DFT results

C6H12Li2O12S2 (P-1) | r²SCAN+rVV10 | bulk over shear modulus 2.06 | longitudinal sound speed 5.01 km/s | transverse sound speed 2.72 km/s | mean sound speed 3.03 km/s | Debye temperature 437 K | minimum lattice thermal conductivity 1.4 W/(m K)
YPt4 (Imma) | DFT (r2SCAN) (remark: metallic, and in good metals electrons carry most of the heat) | bulk over shear modulus 3.57 | longitudinal sound speed 3.94 km/s | transverse sound speed 1.78 km/s | mean sound speed 2.01 km/s | Debye temperature 232 K | minimum lattice thermal conductivity 0.63 W/(m K)
Ru2Sb3P (Pm) | DFT (r2SCAN) | bulk over shear modulus 1.46 | longitudinal sound speed 5.58 km/s | transverse sound speed 3.34 km/s | mean sound speed 3.69 km/s | Debye temperature 406 K | minimum lattice thermal conductivity 0.93 W/(m K)
Al3C3Ta4Zr2 (C2/c) | DFT (r2SCAN) (remark: metallic, and in good metals electrons carry most of the heat) | bulk over shear modulus 1.51 | longitudinal sound speed 6.00 km/s | transverse sound speed 3.56 km/s | mean sound speed 3.95 km/s | Debye temperature 475 K | minimum lattice thermal conductivity 1.2 W/(m K)
F4KTi (Pnma) | r²SCAN+U | bulk over shear modulus 1.75 | longitudinal sound speed 4.66 km/s | transverse sound speed 2.65 km/s | mean sound speed 2.95 km/s | Debye temperature 352 K | minimum lattice thermal conductivity 0.89 W/(m K)
P7Sr (P2_1/c) | DFT (r2SCAN) | bulk over shear modulus 1.59 | longitudinal sound speed 5.21 km/s | transverse sound speed 3.05 km/s | mean sound speed 3.38 km/s | Debye temperature 359 K | minimum lattice thermal conductivity 0.80 W/(m K)
Hf2Mg (I4/mmm) | DFT (r2SCAN) (remark: metallic, and in good metals electrons carry most of the heat) | bulk over shear modulus 1.55 | longitudinal sound speed 3.79 km/s | transverse sound speed 2.23 km/s | mean sound speed 2.48 km/s | Debye temperature 260 K | minimum lattice thermal conductivity 0.57 W/(m K)
Bi3IrO7 (Cmcm) | DFT (r2SCAN) (remark: metallic, and in good metals electrons carry most of the heat) | bulk over shear modulus 2.27 | longitudinal sound speed 4.88 km/s | transverse sound speed 2.57 km/s | mean sound speed 2.87 km/s | Debye temperature 355 K | minimum lattice thermal conductivity 0.96 W/(m K)
Sr3Mg2Cu2P4 (P-3m1) | DFT (r2SCAN) | bulk over shear modulus 1.36 | longitudinal sound speed 5.75 km/s | transverse sound speed 3.51 km/s | mean sound speed 3.87 km/s | Debye temperature 413 K | minimum lattice thermal conductivity 0.91 W/(m K)
NTaTi3 (C2/m) | DFT (r2SCAN) (remark: metallic, and in good metals electrons carry most of the heat) | bulk over shear modulus 2.58 | longitudinal sound speed 5.85 km/s | transverse sound speed 2.96 km/s | mean sound speed 3.31 km/s | Debye temperature 403 K | minimum lattice thermal conductivity 1.1 W/(m K)
IrN3Sr3 (P6_3/m) | DFT (r2SCAN) (remark: metallic, and in good metals electrons carry most of the heat) | bulk over shear modulus 1.84 | longitudinal sound speed 4.57 km/s | transverse sound speed 2.56 km/s | mean sound speed 2.85 km/s | Debye temperature 316 K | minimum lattice thermal conductivity 0.75 W/(m K)
triclinic Na4P4O12·4H2O | DFT (r2SCAN) | bulk over shear modulus 1.98 | longitudinal sound speed 4.78 km/s | transverse sound speed 2.63 km/s | mean sound speed 2.93 km/s | Debye temperature 387 K | minimum lattice thermal conductivity 1.1 W/(m K)
Zr3NiRh2 (Cmmm) | DFT (r2SCAN) (remark: metallic, and in good metals electrons carry most of the heat) | bulk over shear modulus 6.16 | longitudinal sound speed 4.82 km/s | transverse sound speed 1.76 km/s | mean sound speed 2.00 km/s | Debye temperature 230 K | minimum lattice thermal conductivity 0.70 W/(m K)
InO6RuSr2 (C2/m) | DFT (r2SCAN) | bulk over shear modulus 2.79 | longitudinal sound speed 6.17 km/s | transverse sound speed 3.04 km/s | mean sound speed 3.41 km/s | Debye temperature 432 K | minimum lattice thermal conductivity 1.2 W/(m K)
AgScSe3Sr (P2_1/m) | DFT (r2SCAN) | bulk over shear modulus 2.00 | longitudinal sound speed 3.94 km/s | transverse sound speed 2.16 km/s | mean sound speed 2.41 km/s | Debye temperature 247 K | minimum lattice thermal conductivity 0.54 W/(m K)
BaO2Sn (P2_1/c) | DFT (r2SCAN) | bulk over shear modulus 2.06 | longitudinal sound speed 3.78 km/s | transverse sound speed 2.05 km/s | mean sound speed 2.29 km/s | Debye temperature 252 K | minimum lattice thermal conductivity 0.60 W/(m K)